Simulation summary

MS-B86bl gives a neutral B vacancy in Cr5B2Ge (I4/mcm) (32-atom cell, from the pure elements) (remark: doubtful: it includes the strain energy of another functional's geometry) a formation energy of 2.18 eV. PET-MAD-S 1.6+D3(BJ) (machine-learned potential) gives neutral Frᵢ in ZnFr₂Se₂ (Ibam, no. 72) (30-atom cell, from the pure elements) a formation energy of 1.12 eV. DFT (r2SCAN) gives neutral V_Ru (next to 2 Pt and 10 Ru) in PtRu₅ (P6̄2m, no. 189) (36-atom cell, Ru-rich) a formation energy of 2.12 eV. hybrid DFT (HSE06) gives neutral V_Al (2-fold site) in Al₅Ag₂Sr (Immm, no. 71) (32-atom cell, from the pure elements) (remark: doubtful: it includes the strain energy of another functional's geometry) a formation energy of 0.76 eV. DFT (LDA) predicts that neutral Yᵢ in Mn₄YSi₂ (Cmmm, no. 65) (28-atom cell, from the pure elements) (remark: doubtful: it includes the strain energy of another functional's geometry) has a formation energy of 5.41 eV. rMS-RPBEl gives neutral V_Al in Al₃RhCa₂ (R3̄m, no. 166) (24-atom cell, from the pure elements) (remark: doubtful: it includes the strain energy of another functional's geometry) a formation energy of 1.60 eV. WC predicts that neutral V_In (site 2 of 2) in Al₃GaIn₂Sb₆ (P3m1, no. 156) (36-atom cell, from the pure elements) (remark: doubtful: it includes the strain energy of another functional's geometry) has a formation energy of 1.85 eV. PET-OMat-S (machine-learned potential) predicts that neutral V_Ag (site 3 of 5) in Al₄CuAg₅ (Pm, no. 6) (40-atom cell, from the pure elements) has a formation energy of 0.37 eV. DFT-PBEsol predicts that neutral V_Ba (site 3 of 3) in NbTaMgBa₃O₉ (P3m1, no. 156) (30-atom cell, from the pure elements) (remark: doubtful) has a formation energy of 9.13 eV. r²SCAN+rVV10 predicts that neutral V_In (site 3 of 5) in GaIn₅NAs₅ (P1, no. 1) (24-atom cell, from the pure elements) (remark: doubtful) has a formation energy of 3.35 eV. OFR2 gives neutral V_Al (6-fold site) in Al₇Ag₂La₂Sr (C2/m, no. 12) (36-atom cell, from the pure elements) (remark: doubtful: it includes the strain energy of another functional's geometry) a formation energy of 2.04 eV. PET-OMat-S (machine-learned potential) gives a neutral B vacancy (site 1 of 3) in Ga2Al2B3P7 (Cm) (42-atom cell, from the pure elements) a formation energy of 2.46 eV. PET-OMat-S (machine-learned potential) gives a neutral Ge interstitial in Ge2Si3C3 (Amm2) (32-atom cell, from the pure elements) a formation energy of 3.97 eV. PET-MAD-S 1.6 (machine-learned potential) gives a neutral B vacancy in Ca2IrB (R3m) (28-atom cell, from the pure elements) a formation energy of 1.17 eV. hybrid DFT (HSE06) predicts that neutral V_Ti (next to 6 Rh and 8 Ti) in RhTi₂ (Cmcm, no. 63) (36-atom cell, Ti-rich) (remark: doubtful: it includes the strain energy of another functional's geometry) has a formation energy of 2.76 eV. MACE-MPA-0 (machine-learned potential) gives neutral V_Al in AlY₄S₃ (Cmmm, no. 65) (32-atom cell, from the pure elements) a formation energy of 0.56 eV. hybrid DFT (HSE06) gives neutral Au_La in AuCuLaGe₂ (I4̄m2, no. 119) (25-atom cell, from the pure elements) (remark: doubtful: it includes the strain energy of another functional's geometry) a formation energy of 4.95 eV. DFT (LDA) gives neutral V_Pb in TiPbO₃ (P2₁/m, no. 11) (30-atom cell, from the pure elements) (remark: doubtful: it includes the strain energy of another functional's geometry) a formation energy of 4.28 eV. MACE-MPA-0 (machine-learned potential) predicts that neutral V_Ni (next to 1 Hf, 12 Ni and 1 P) in Ni₁₁HfP (C2/m, no. 12) (26-atom cell, from the pure elements) has a formation energy of 1.11 eV. optB88-vdW gives neutral V_Al (site 1 of 3) in Al₅Ru₆P (Immm, no. 71) (24-atom cell, from the pure elements) (remark: doubtful: it includes the strain energy of another functional's geometry) a formation energy of 3.09 eV. DFT-PBEsol predicts that a neutral Cd vacancy in Ca2CdSbBi (Cmc21) (30-atom cell, from the pure elements) has a formation energy of 1.28 eV. r²SCAN+SOC gives neutral V_Sn (14-fold site) in Sn₃Nb₄ (I4/mmm, no. 139) (35-atom cell, Nb-rich) (remark: doubtful: it includes the strain energy of another functional's geometry) a formation energy of 1.85 eV. rev-vdW-DF2 gives neutral Ge_B in Ir₂Ba₂BGe₂ (C2/m, no. 12) (28-atom cell, from the pure elements) (remark: doubtful: it includes the strain energy of another functional's geometry) a formation energy of 0.90 eV. DFT-PBEsol gives neutral V_Ga (site 2 of 4) in Ga₄InAsSb₄ (Cm, no. 8) (30-atom cell, from the pure elements) (remark: doubtful) a formation energy of 1.86 eV.